First-principles data

[r²SCAN+D3(BJ)] cubic In4Sn4Bi3Sb [P-43m] (remark: doubtful: it includes the strain energy of another functional's geometry): energy of mixing from InSnBi and InSnSb in the F-43m structure = -1.120 meV/atom